Calculated properties

Crystal  Symmetry  Case  Method  Remark  Result
homogeneous gas-phase protolytic reaction between Sc(CH₃O)Br₂ and CH₃OH producing Sc(CH₃O)₂Br and HBr  -  -  PBE0-D3(BJ)//ωB97X-D3(BJ)  the same calculation in ωB97M-V missed its lab check on transition metals' reaction enthalpies  H(products) − H(reactants) at 298 K 33.0 kJ/mol
SiH₃N(CH₃)₂ on Co/Si-terminated CoSi₂(110)  -  -  rev-vdW-DF2  an adsorbed state has a lower form, perhaps behind a barrier  shortest N–Co bond length between adsorbate and surface 2.22 Å; adsorbate C–N bond length 1.49 Å; adsorbate N–Si bond length 1.80 Å; maximum Si-H bond length within the adsorbate 1.50 Å
RhAl  Pm-3m, No. 221  vacancy-mediated Ni diffusion, substituting for Al, as a complex with a vacant Al site  PBEsol on r2SCAN geometries  not checked against measurements  solute–vacancy binding enthalpy at 0 K (positive when the pair is bound) -0.17 eV
monoclinic ZrO2  P21/c  Sr on Zr's site, net spin 0 μB at charge 0 and 1 μB at charge -1, in a metastable form at charge 0  HSE06  one charge is never the lowest (negative U)  mass-weighted structural difference ΔQ = (Σ m_i ΔR_i²)^½ between charge states 0 and -1 4.01 amu^½ Å; maximum ionic displacement between the 0 and -1 charge states 0.52 Å
fragmentation of adsorbed Ni(C₂H₄)Cl into NiCl and C₂H₄ adspecies on Al-terminated Ni₂Al₃(10-11)  -  -  optB88-vdW//rev-vdW-DF2  this method puts whole depositions too far uphill; a bond is so stretched that an adsorbate may be little more than its pieces  reaction energy E_rxn, non-interacting separate adsorbates -0.49 eV
amorphous In-Ga oxide (In:Ga = 3:1)  -  O atom (bonded to 3 In and 1 Ga; 3.14 Å from the defect) at interstitial H (charge -1; as a hydroxyl; nearest metals In at 2.3 Å, In at 2.4 Å, In at 2.7 Å, In at 2.9 Å and In at 2.9 Å)  r2SCAN  such values missed their lab check; a learned potential made the glass; metals trap two of the electrons, and in HSE06 such forms are almost never as stable as charge +1  C_Q (e²qQ/h) of ¹⁷O 2.83 MHz; EFG asymmetry parameter η 0.84
amorphous In-Ga oxide (In:Ga = 1:1)  -  Ga atom (bonded to 4 O; 3.12 Å from the defect) at interstitial H (charge +1; as a hydroxyl; nearest metals Ga at 2.5 Å, In at 2.6 Å, In at 2.9 Å, Ga at 3.1 Å and Ga at 3.2 Å)  HSE06 on r2SCAN geometries  such values missed their lab check; a learned potential made the glass  ⁷¹Ga quadrupole coupling C_Q (eQV_zz/h) 13.2 MHz
step COOH* → CO* + OH* on the θ phase of CuAl₂, (101) facet, Al/Cu-terminated  -  -  RPBE//rev-vdW-DF2  the saddle is mainly another motion than the bond's breaking  activation energy from the adsorbed reactant 0.60 eV
GaN  P63mc  Zn on Ga's site at the threading edge (a-type) dislocation, Burgers vector 1/3⟨11-20⟩, line along [0001], glide plane (1-100), core structure: 5/7 ring, one defect per 10.4 Å of line  dielectric-dependent r2SCAN hybrid on r2SCAN geometries  the same calculation in r2SCAN missed its lab check in Si  defect–dislocation binding energy (>0 attractive), Fermi level 51% up the band gap, core charge +1, bulk charge -1 1.22 eV
gas-phase DEA pathway from Fe(O₂CH)₂ to the fragment anion O₂CH⁻ and its neutral counterpart Fe(O₂CH)  -  -  CCSD(T)//ωB97X-D3(BJ)  not checked against measurements; a ground state's spin is unsure  thermochemical reaction threshold ΔE(0 K) 1.60 eV
the reaction Hf(N(CH3)2)3(NH)* + H* → Hf(N(CH3)2)2(NH)* + HN(CH3)2* on Hf/N-terminated HfN(100)  -  -  optB88-vdW//rev-vdW-DF2  this method puts whole depositions too far uphill  reaction energy E_rxn, non-interacting separate adsorbates 1.07 eV
ScCp2 adsorbed on Sc/Si-terminated ScSi(010) (axes c < a < b)  -  -  rev-vdW-DF2  this method missed its lab check  E_f [reference phases: Sc(s), CH₄(g), H₂(g)] 7.65 eV
reaction Ru(chd)(CO)₃* → Ru(cyclo[CH₂CHCHCHCHCH])(CO)₃* + H* on Ru(0001) precovered with 3.8 CO per nm²  -  1.59 nm² cell, chd: 1,3-cyclohexadiene  harmonic transition-state theory on RPBE//rev-vdW-DF2  may be too fast, as any rise to the separated fragments isn't counted  decadic logarithm of the forward rate coefficient in s⁻¹ at 200 °C 1.5; decadic logarithm of the forward rate coefficient in s⁻¹ at 300 °C 3.7; decadic logarithm of the forward rate coefficient in s⁻¹ at 400 °C 5.3; log10 of the reactive sticking coefficient at 300 °C, neglecting site blocking by the layer -10.3
gaseous AlF3  -  name: aluminium trifluoride  binary-encounter-Bethe (BEB) theory on G0W0 levels//ωB97X-D3(BJ)  not checked against measurements  total EI cross section (500 eV) 3.39 Å²; total EI cross section (1000 eV) 2.15 Å²
clean nickel (111) surface  -  ordered monolayer of the amine C8H19N (R-NH2 → RNH2*, R = octyl), 3.85 molecules/nm², 1 per cell  rev-vdW-DF2  this kind of calculation missed its lab check; such tilts were far too large  chain tilt angle from the surface normal 52 degrees
MgCl2(10-14)  -  reaction Mg(acnac)* + Cl* + Hacnac(g) → Mg(acnac)2* + HCl(g) (acnac = 4-iminopent-2-en-2-olate) at a top Mg atom (originally bonded to 5 Cl), 1.56 nm² cell  HSE06-D3(BJ)//r2SCAN+rVV10  not checked against measurements  reaction energy of the ligand's uptake 0.24 eV
missing O atom near the interface of SiO₂ with 4H-SiC(1-100)  -  interface 1, depth 5.5 Å into a-SiO₂, 2 silicon neighbors  HSE06  one site in one model; this method missed its lab check  thermodynamic transition level ε(+2/0) relative to the 4H-SiC valence band maximum 0.54 eV; (+2/0) level below E_C of 4H-SiC 2.59 eV; ε(+2/0) − E_VBM, a-SiO₂ 2.84 eV; trap depth below the conduction band of amorphous SiO₂, +2/0 transition 4.63 eV
4H-SiC  P6₃mc, No. 186  pair made of C on the Si site and a N-for-C substitution (CSi–NC), lowest-energy structure taken separately for each charge  DD-r2SCAN  not checked against measurements  charge-state +1 relaxation volume, Fermi level pinned to the valence band edge -8.6 Å^3; relaxation volume in charge state +1 with the Fermi level at the conduction band minimum -8.2 Å^3; ∂E^f/∂ε_biax, (001) plane, tensile ε > 0, q = +1, E_F = VBM 124 meV/%; strain derivative of the defect formation energy for uniaxial stress along [100] (tensile strain positive), charge state +1, E_F at the VBM, minimum over defect orientations -3 meV/%; upper limit over orientations of the formation energy vs. tensile strain slope, uniaxial stress along [100], charge +1, Fermi energy at the valence band edge 154 meV/%
rhombohedral LaAlO₃  R-3c, No. 167  interstitial Mo atom (Moᵢ)  HSE06  a lower state may be missing; the guest may have taken a host atom's site; less sure for a partly filled d or f shell; r2SCAN misplaces the host's 4f levels; an unsure finite-size correction; the host's gap may be too narrow; this method missed its lab check  (6+/5+) level relative to the valence band maximum 1.36 eV; (6+/5+) level's depth below the conduction band minimum 4.12 eV
(0001)-oriented α-Al₂O₃ with its surface hydroxylated to 15.3 bridging OH per nm²  -  C atom (in a molecule with no bond to the surface; bonded to 3 H and C; one of 2 alike) of intact adsorbed 3-hexyne, adsorbed at a surface density of 0.73 × 10¹⁴ per cm²  r2SCAN ΔSCF on r2SCAN+rVV10 geometries  not checked against measurements  core-level C 1s binding-energy shift (relative to C bonded to 3 H and C in gaseous hexyne) -0.95 eV; initial-state part of the C 1s shift (relative to C bonded to 3 H and C in gaseous hexyne) -0.08 eV; final-state (screening) part of the C 1s shift (relative to C bonded to 3 H and C in gaseous hexyne) -0.87 eV
amorphous In-Ga oxide (In:Ga = 2:1)  -  In atom (bonded to 6 O; to 5 O without the defect; 2.61 Å from the defect) at interstitial H (charge -1; as a hydroxyl; nearest metals In at 2.4 Å, In at 2.5 Å, In at 2.5 Å, In at 2.6 Å and Ga at 3.0 Å)  HSE06 on r2SCAN geometries  such values missed their lab check, which had only other elements; a learned potential made the glass; metals trap two of the electrons, and in HSE06 such forms are almost never as stable as charge +1; includes a lasting rearrangement of the glass  ¹¹⁵In quadrupole coupling C_Q (eQV_zz/h) -227 MHz
W(100) slab, initially bare, with F surface coverage of 1.3 atoms per square nanometre  -  lateral cell area of 0.80 nm²  rev-vdW-DF2//r2SCAN+rVV10  r2SCAN+rVV10 missed its lab check on level shifts; r2SCAN+rVV10's magnetism here may be an artefact  surface work function 4.78 eV; Φ(modified) − Φ(unmodified) 0.21 eV
the reaction SiCl3N(C(CH3)(NCH(CH3)2))(CH(CH3)2)* → SiCl2N(C(CH3)(NCH(CH3)2))(CH(CH3)2)* + Cl* on Ni/Si-terminated NiSi(010) (axes b < a < c)  -  -  r2SCAN+rVV10//rev-vdW-DF2  the same calculation in rev-vdW-DF2 missed its lab check; a lower, chelated state may have been missed  activation energy from the adsorbed reactant 0.61 eV
RC for the gas-phase protolysis Al(N(CH₃)₂)3 + N₂H₄ → Al(N(CH₃)₂)2(NH₂NH) + HN(CH₃)₂  -  multiplicity = 1  ωB97M-V//ωB97X-D3(BJ)  not checked against measurements  ΔH_298 with respect to the isolated reactants -95.4 kJ/mol